Simulation summary

1. Ga3In2As4Sb (space group R3m): GGA-PBEsol shear modulus (Hill average) 28.25 GPa, Young's modulus (Hill average) 72.79 GPa, elastic constant C11 96.00 GPa, elastic constant C12 39.26 GPa, elastic constant C13 32.93 GPa, elastic constant C33 114.7 GPa
2. Mg4CuIr (space group P4/mmm), at the lattice parameters of IrCuIn4: r2SCAN+rVV10 computed band gap 0.0 eV
3. In3MgBa (space group I-4m2), biaxially strained by +0.5% in the (001) plane: SevenNet-0 (machine-learned potential) (remark: without LO-TO splitting) highest zone-center phonon 166 cm⁻¹
4. Ag3CuTi2 (space group P-6m2), biaxially strained by +0.75% in the (11-20) plane: EAM (force field) energy relative to the unstrained cell 0.991 meV/atom, mean in-plane stress, positive in tension 1.213 GPa
5. Ti2MoZr6N3 (space group C2/m), -1% uniaxial strain along [010]: r²SCAN computed band gap 0.0 eV
6. MnCuYGe2 (space group I-4m2), uniaxial [110] strain of -0.75%: GGA-PBEsol density of states within about 0.2 eV of the Fermi level 0.529 states/eV per atom, spin polarisation near the Fermi level -25.32 %, largest spin moment on one atom 2.873 μB, energy relative to the unstrained cell 0.404 meV/atom, uniaxial stress, positive in tension -1.027 GPa
7. Sc2S3 (space group R-3c): LDA volume 20 Å³ per atom
8. Al2Se3 (space group Cc), biaxially strained by +2% in the (001) plane, cell otherwise fixed: GGA-PBEsol computed band gap 1.8 eV; vs observed: unstrained Al2Se3 (α, monoclinic, Cc): band gap 3.1 eV
9. BiTeO (space group I4/mmm), on the lattice of BiSeO: HSE (remark: doubtful) computed smallest direct gap 1.002 eV
10. SnGaCo (space group F-43m): r²SCAN density 8.095 g/cm³, mean distance to the nearest neighbour 2.545 Å, lattice constant a 5.877 Å, mean distance from the Co site to its 8 nearest neighbours 2.545 Å
11. Sc4AsS4 (space group I4/m): SCAN volume 20 Å³ per atom
12. ZnSn3Se4 (space group Amm2): GGA-PBEsol volume 25 Å³ per atom
13. Re4S4TeSe3 (space group R3m): MACE-MPA-0 (machine-learned potential) volume 20 Å³ per atom
14. ZrCu4ZnAl2 (space group P4/mmm): SG4 formation energy -0.2 eV per atom
15. CdCaBr2 (space group R-3m): r2SCAN+rVV10 volume 39 Å³ per atom
16. AlAg4Ti (space group Cmmm): r²SCAN formation energy 0.0 eV per atom
17. SnCs2ClBr5 (space group I4mm), at the lattice parameters of Cs2GeClBr5: DD-r2SCANH computed smallest direct gap 4.181 eV
18. Zn2IrTi (space group F-43m): HSE computed band gap 0.0 eV
19. Na2ThAs2 (space group P-3m1), -1.2% biaxial strain in the (11-20) plane: r²SCAN energy relative to the unstrained cell 2.206 meV/atom, mean in-plane stress, positive in tension -1.149 GPa
20. PtSe (space group R3m), biaxially strained by +2% in the (0001) plane: GGA-PBEsol (remark: without LO-TO splitting) highest zone-center phonon 224 cm⁻¹
21. Pb5CdSe6 (space group C2/m): GGA-PBEsol volume 27 Å³ per atom
22. Al3Cu2 (space group P-3m1): r²SCAN (remark: without LO-TO splitting) highest zone-center phonon 361 cm⁻¹
23. CaLaNiCu (space group Amm2), -1.5% uniaxial strain along [001]: GGA-PBEsol volume 22 Å³ per atom
24. zircon-type ScPO4 (space group I41/amd): r²SCAN highest zone-centre vibration of the computed cell 1072 cm⁻¹